Calculated properties

| crystal | case | theory | remark | net Co growth per cycle (300 °C) [atoms/nm²] | net Co growth per cycle (400 °C) [atoms/nm²] |
|---|---|---|---|---|---|
| thermal ALD of Co on Co(0001) from Co(CH2CHCH2)(CO)3, then O2, then NH3 | doses: 10 Pa for 2 s then 100 Pa for 10 s then 100 Pa for 10 s, with 5 s purges | a mean-field microkinetic model on r2SCAN+rVV10//rev-vdW-DF2 (worse than guessing on published processes) | this model missed its lab check; the model has no sink for the precursor's carbon, so any that stays limits growth; saturation is unsure, as dense layers rebuild the surface; unlimited, CVD-like growth from an endless supply of gas, with solid C favoured; the precursor alone deposits more if its residues can form a compound | 16 | 28 |